We ran RPBE ΔSCF on r²SCAN+rVV10 geometries on a Si atom (bonded to 3 Cl and Si) of intact adsorbed Si2Cl6 on bare C54-TiSi2(001) (coverage 0.64 per nm²) (remark: its lab check passed, but had no case like this; the thin slab distorts; the surface is metastable, as it has a lower form; partly dissociated, with a bond stretched by over 18%; at best metastable, as a reacted form is lower; a bond of the surface opens) and found that its binding energy E_b of the silicon 2p3/2 level with respect to the Fermi energy after calibration to one experimental line is 102.09 eV and its Si 2p3/2 binding energy shift relative to the substrate peak is 3.01 eV.

We ran r²SCAN ΔSCF on r²SCAN+rVV10 geometries on a Si atom (bonded to 2 H and 2 N, and to Co of the surface) of intact adsorbed SiH2(NMe2)2 on bare CoSi2(111), ending in a Si-Co-Si trilayer (coverage 0.91 per nm²) (remark: its lab check passed, but had no case like this; partly dissociated, with a bond stretched by over 18%) and found that its binding energy E_b of the silicon 2p3/2 level with respect to the Fermi energy after calibration to one experimental line is 99.90 eV, its Si 2p3/2 binding energy shift relative to the substrate peak is 0.51 eV, its Si 2p3/2 core-level shift excluding final-state screening, relative to the same line of the substrate is -0.18 eV and its final-state (screening) contribution to the Si 2p3/2 binding energy shift from the substrate line is 0.69 eV.

We ran HSE06 ΔSCF on r²SCAN+rVV10 geometries on a Si atom (in C2H7NSi; bonded to H and N, and to O of the surface) of the adsorbed product of the step O-SiH(NMe2)2* + H → O-SiH(NMe2)* + HNMe2 (earlier: SiH(NMe2)3 binds at O-H and loses NMe2 as HNMe2) on (101) face of alpha-cristobalite SiO2 carrying 4.9 hydroxyls per square nanometre as single silanols (adsorption density 0.61 nm⁻²) (remark: its lab check passed, but had no case like this; the product may have lower forms) and found that its silicon 2p3/2 ionisation energy referred to the adsorbate-free surface's vacuum level after calibration against a single measured line is 107.77 eV and its Si 2p3/2 binding energy shift relative to the substrate peak is -0.92 eV.

When a surface Si atom (bonded to H and 2 Si, and to O of the adsorbate; 1.6 Å below the adsorbate-free surface's top heavy atom) beside reacted MoO2Cl2 (split into Cl2MoO (on N) and O (on Si)) on Si(100)-(2×1) with one NH2 and one H coadsorbed on each dimer in a non-alternating arrangement along the row (adsorption density 0.85 nm⁻²) is calculated with PBEsol ΔSCF on r²SCAN+rVV10 geometries (remark: its lab check passed, but had no case like this; other products may be lower), the silicon 2p3/2 ionisation energy referred to the adsorbate-free surface's vacuum level after calibration against a single measured line is 104.50 eV and the Si 2p3/2 binding energy shift relative to the substrate peak is 1.11 eV.

We ran r²SCAN ΔSCF on r²SCAN+rVV10 geometries on a surface Si atom (bonded to 3 N, and to N of the adsorbate; 0.2 Å below the adsorbate-free surface's top heavy atom; one of 3 alike) beside intact adsorbed Hf(NMe2)4 on bare β-Si3N4(0001) (coverage 0.67 per nm²) (remark: its lab check passed, but had no case like this; the surface is metastable, as it has a lower form; partly dissociated, with a bond stretched by over 18%) and found that its silicon 2p3/2 ionisation energy referred to the adsorbate-free surface's vacuum level after calibration against a single measured line is 107.07 eV, its Si 2p3/2 binding energy shift relative to the substrate peak is 0.26 eV, its Si 2p3/2 core-level shift excluding final-state screening, relative to the same line of the substrate is 0.31 eV and its final-state (screening) contribution to the Si 2p3/2 binding energy shift from the substrate line is -0.05 eV.

When a Si atom (in C2H6Si; bonded to 2 C, and to 2 Ru of the surface) of reacted SiMe2Cl2 (split into C2H6Si (on Ru) and 2 × Cl (on Al and Ru)) on bare RuAl(110) (coverage 1.00 per nm²) is calculated with RPBE ΔSCF on r²SCAN+rVV10 geometries (remark: its lab check passed, but had no case like this; other products may be lower), the binding energy E_b of the silicon 2p3/2 level with respect to the Fermi energy after calibration to one experimental line is 99.24 eV.

When a surface Si atom (bonded to 4 Ni and Si, and to F of the adsorbate; 0.1 Å above the adsorbate-free surface's top heavy atom) beside reacted CF3 (split into CF2 (on Si) and F (on Si)) on bare NiSi(010), in the setting Pnma, whose b is the shortest axis (coverage 0.89 per nm²) is calculated with RPBE ΔSCF on r²SCAN+rVV10 geometries (remark: its lab check passed, but had no case like this; the thin slab distorts; the surface is metastable, as it has a lower form; other products may be lower), the binding energy E_b of the silicon 2p3/2 level with respect to the Fermi energy after calibration to one experimental line is 100.02 eV and the Si 2p3/2 binding energy shift relative to the substrate peak is 0.34 eV.

We ran RPBE ΔSCF on r²SCAN+rVV10 geometries on a Si atom (in BrSi; bonded to Br, and to 3 Rh of the surface) of reacted SiBr4 (split into BrSi (on Rh) and 3 × Br (on Rh)) on clean Rh(111) surface (adsorption density 1.01 nm⁻²) (remark: its lab check passed, but had no case like this; other products may be lower) and found that its binding energy E_b of the silicon 2p3/2 level with respect to the Fermi energy after calibration to one experimental line is 99.70 eV.